Simulation summary

formula & symmetry & case & theory & remark & result \\
\hline
Y8CTe3S3 & R-3m, No. 166 & V_Y (q = 0) (3-fold site), 30-atom host supercell & r²SCAN & - & average outward breathing displacement of the defect's nearest neighbours 0.005 Å; maximum host-atom displacement 0.141 Å \\
In2Al2N3P & Pm, No. 6 & In_P (q = 0) (next to 2 Al and 2 In), 32-atom host supercell & GGA-PBEsol & - & DOS within ~0.4 eV of EF 0.111 states/eV per atom \\
Y2RuCo(110) surface & Fm-3m, No. 225 & t_film = 14.1 Å & HSE & doubtful: the cells may be in different spin or electronic states, so their differences needn't come from the stated change & work function φ 3.3 eV \\
AuBiTe(001) surface & P2_13, No. 198 & t_film = 3.4 Å & GGA-PBEsol & - & electron affinity χ 4.3 eV \\
delafossite silver aluminate & R-3m, No. 166 & - & HSE & - & 50th-percentile optical transition energy 6.482 eV \\
rhombohedral neodymium oxyfluoride(11-20) surface & - & t_film = 3.9 Å & HSEsol & - & ionization potential 5.5 eV \\
InCdBr3 & Pnma, No. 62 & S_Br (2-fold site), substituted fraction x = 1/24 & DFT-LDA & - & M_tot per cell 1 Bohr magnetons; largest on-site spin moment 0.548 Bohr magnetons \\
CoSeS & P3m1, No. 156 & 2D sheet, thickness of 3 layers & rVV10 & doubtful & work function φ 5.5 eV \\
Ga4BNP4(010) surface & Cm, No. 8 & t_film = 7.2 Å & GGA-PBEsol & - & ionization potential 5.2 eV \\
Ra2IrNiO6 & Fm-3m, No. 225 & - & N12 & doubtful: the moment doesn't fit the electron count, so bands are partly filled on this k-mesh & largest on-site spin moment 1.510 Bohr magnetons \\
GeBi4Te7 & P-3m1, No. 164 & Ni_Bi (site 2 of 2), substituted fraction x = 1/12 & rVV10 & doubtful: the moment doesn't fit the electron count, so bands are partly filled on this k-mesh & M_tot per cell 1.113 Bohr magnetons; largest on-site spin moment 0.563 Bohr magnetons \\
Cr3Ir & Pm-3n, No. 223 & Ru_Cr, substituted fraction x = 1/24 & r2SCAN+rVV10 & - & substitutional energy 0.0 eV \\